Simulation summary

## HfMo2Ga2, (100) film, about 10 Å thick (on the ordered crystal's own axes), with In for the outermost Ga
r²SCAN results
E_vac − EF: 4.4 eV

## Ta6WMo (I4/mmm), (100) surface, 11.4 Å film
SevenNet-l3i5 (machine-learned potential) results
surface energy per unit area: 2.0 J m⁻²

## Ir3Se2Te4 (C2/m, monoclinic), (110) slab, 11.6 Å film
r²SCAN results
density of electronic states g(E) within roughly 0.2 eV on either side of the Fermi level: 0.327 states/eV per atom

## Ba-Ga-Sn compound Ba2GaSn6 (Fm-3m, cubic), (110) slab, 10.8 Å film
r²SCAN results
average nearest-neighbor distance ⟨dNN⟩: 3.114 angstrom
min. internuclear distance: 2.926 angstrom